MACE-MPA-0 (machine-learned potential) gives CoNiCu (Imm2) a lowest ω_opt(Γ) (< 0 if imaginary) of 160.4 cm^-1.